According to r²SCAN+rVV10, a C atom (bonded to H, O and 2 C) of intact adsorbed iPrOH on bare bixbyite In2O3(111) (coverage 0.56 per nm²) has a d(C–H) of 1.10 Å, a d(C–O) of 1.45 Å, a C-C bond length (min) of 1.51 Å, a d_max(C–C) of 1.52 Å and a Δz above the uppermost heavy atom of the adsorbate-free surface of 2.2 Å. According to r²SCAN+rVV10, a C atom (in C2H5Al; bonded to 2 H, C and Al) of the adsorbed product of the step O-H* + O-AlEt2* → (O)2AlEt* + C2H6 (earlier: AlEt3 monomer binds at O-H and loses Et as C2H6) on amorphous Ta2O5 bearing 4.7 OH groups per square nanometer (coverage 0.79 per nm²) (remark: one small patch, and a learned potential made the glass; the surface is metastable, as it has a lower form; the product may have lower forms) has a d(C–H) of 1.10 Å, an interatomic distance between bonded C atoms of 1.54 Å, a d(C–Al) of 1.95 Å and a Δz above the uppermost heavy atom of the adsorbate-free surface of 0.1 Å. According to r²SCAN+rVV10, a C atom (in C4H10AlO; bonded to H, O and 2 C) of the adsorbed product of the step O-H* + AlMe2(OiPr) → O-AlMe(OiPr)* + CH4 on hydroxylated m-HfO2(-111) surface with terminal OH, bridging OH and H2O coverages of 2.3, 2.3 and 2.3 nm⁻² (coverage 0.76 per nm²) (remark: the product may have lower forms) has a d(C–H) of 1.10 Å, a d(C–O) of 1.44 Å, an interatomic distance between bonded C atoms of 1.52 Å and a Δz above the uppermost heavy atom of the adsorbate-free surface of 1.0 Å. According to r²SCAN+rVV10, a C atom (bonded to H, 2 C and Ru; one of 6 alike) of intact adsorbed Ru(EtCp)2 on clean, distorted cubic TaN(100) surface (coverage 0.65 per nm²) (remark: the thin slab distorts; the surface is metastable, as it has a lower form; a lower magnetic state wasn't used; partly dissociated, with a bond stretched by over 18%; a bond of the surface opens) has a d(C–H) of 1.08 Å, a C-C bond length (min) of 1.41 Å, a d_max(C–C) of 1.42 Å, a d(C–Ru) of 2.50 Å and a Δz above the uppermost heavy atom of the adsorbate-free surface of 4.2 Å. At the r²SCAN+rVV10 level, a C atom (bonded to 3 H and N; one of 4 alike) of intact adsorbed Hf(NEtMe)4 on amorphous Al2O3 bearing 7.2 OH groups per square nanometer (coverage 0.45 per nm²) (remark: one small patch, and a learned potential made the glass; the surface is metastable, as it has a lower form; at best metastable, as a reacted form is lower) shows a d(C–H) of 1.10 Å, a d(C–N) of 1.46 Å and a Δz above the uppermost heavy atom of the adsorbate-free surface of 3.1 Å. According to r²SCAN+rVV10, a surface C atom (bonded to 3 H, and to B of the adsorbate; 0.3 Å below the adsorbate-free surface's top heavy atom) beside reacted BCl3 (split into CH3BCl2 (with CH3 from the slab, with no bond to the surface) and Cl (on Si)) on OSiMe3- and OH-terminated amorphous SiO2 (2.1 and 2.1 per nm², respectively) (coverage 0.69 per nm²) (remark: one small patch, and a learned potential made the glass; the surface is metastable, as it has a lower form; other products may be lower) has a d(C–H) of 1.09 Å and a bond length between surface C and adsorbate B of 1.55 Å. At the r²SCAN+rVV10 level, a C atom (in C7H9; bonded to H and 2 C; C-C 1.39 to 1.40 Å) of the adsorbed product of the step Ru(EtCp)2 → Ru(EtCp)* + EtCp* on Ir(111) with one fcc-bound O atom per four top-layer Ir atoms (2×2 periodicity) (coverage 0.98 per nm²) (remark: the product may have lower forms) shows a d(C–H) of 1.08 Å and a Δz above the uppermost heavy atom of the adsorbate-free surface of 2.4 Å. At the r²SCAN+rVV10 level, a C atom (bonded to 3 H and C) of intact adsorbed Pt(MeCp)Me3 on amorphous InGaZnO4 bearing 6.9 OH groups per square nanometer (coverage 0.86 per nm²) (remark: one small patch, and a learned potential made the glass; the surface is metastable, as it has a lower form; partly dissociated, with a bond stretched by over 18%; a bond of the surface opens) shows a d(C–H) of 1.09 Å, an interatomic distance between bonded C atoms of 1.49 Å and a Δz above the uppermost heavy atom of the adsorbate-free surface of 2.7 Å.